1. aqueous half-reaction [Fe(OH)3(H2O)3] + H⁺ + e⁻ ⇌ [Fe(OH)2(H2O)3] + H2O: ωB97M-V/C-PCM//B3LYP-D4 with no outer waters (remark: the same calculation in ωB97M-V/SMD missed its lab check) standard reduction potential vs SHE 0.80 V
2. the aqueous half-reaction [Au(OH)(H2O)3]²⁺ + 2 e⁻ ⇌ [Au(OH)(H2O)] + 2 H2O: DLPNO-CCSD(T)/CBS//B3LYP-D4 plus ωB97M-V/SMD solvation with no outer waters and a literature proton hydration energy (remark: the same calculation in ωB97M-V/SMD missed its lab check; the method's mean absolute error on like measurements is 0.29 V) standard reduction potential vs SHE 1.74 V
3. aqueous half-reaction [RuOF4(H2O)] + 2 H⁺ + 2 e⁻ ⇌ [RuF4(H2O)2]: LC-ωPBE-D3(BJ)/SMD//B3LYP-D4 with no outer waters (remark: the same calculation in ωB97M-V/SMD missed its lab check; the method's mean absolute error on like measurements is 0.44 V) standard reduction potential vs SHE 2.02 V
4. aqueous half-reaction [Cu(CH4N2S)(H2O)5]²⁺ + e⁻ ⇌ [Cu(CH4N2S)(H2O)3]⁺ + 2 H2O, ligand, in any protonation state: thiourea: ωB97M-V/C-PCM//B3LYP-D4 with no outer waters and a literature proton hydration energy (remark: the same calculation in ωB97M-V/SMD missed its lab check; a structure keeps a stray imaginary mode) standard reduction potential vs SHE 1.16 V
5. aqueous half-reaction [Ru(HO2)2(H2O)4]²⁺ + e⁻ ⇌ [Ru(HO2)2(H2O)4]⁺, ligand, in any protonation state: peroxide: ωB97M-V/SMD//B3LYP-D4 with 12 explicit outer waters (remark: the method's mean absolute error on like measurements is 0.19 V) standard reduction potential vs SHE 1.38 V
6. electrode reaction [Ti(OH)3(H2O)3]⁺ + e⁻ = [Ti(OH)3(H2O)3] in aqueous solution: ωB97M-V/SMD//B3LYP-D4 with no outer waters and a literature proton hydration energy (remark: this method missed its lab check; the method's mean absolute error on like measurements is 0.49 V) standard reduction potential vs SHE -0.48 V
7. aqueous half-reaction [Cu(C2H3O2)2(H2O)3] + e⁻ ⇌ [Cu(C2H3O2)2]⁻ + 3 H2O, ligand, in any protonation state: acetate: PBE0-D3(BJ)/SMD//B3LYP-D4 with 12 explicit outer waters (remark: the method's mean absolute error on like measurements is 0.19 V) standard reduction potential vs SHE 0.20 V
8. the aqueous half-reaction [IrCl5(H2O)]⁻ + e⁻ ⇌ [IrCl5(H2O)]²⁻: PBE0-D3(BJ)/SMD//B3LYP-D4 with no outer waters and a literature proton hydration energy (remark: the same calculation in ωB97M-V/SMD missed its lab check; the method's mean absolute error on like measurements is 0.38 V) standard reduction potential vs SHE 0.79 V